Calculated properties

HSE run on alpha-Al2O3 [R-3c], Ca on Al's site next to Si on Al's site, charge +2, spin 1, about C1 symmetry, nucleus: Al with 6 O at 1.80 to 2.15 Å, 5.86 Å from the atom with the most spin (remark: the isotropic part lacks core polarization) finished: smallest-magnitude principal value of the ²⁷Al hyperfine tensor = -11.8 MHz, principal ²⁷Al hyperfine coupling of second-largest magnitude = -12.4 MHz, aluminum-27 A-tensor principal value with the largest magnitude = -12.7 MHz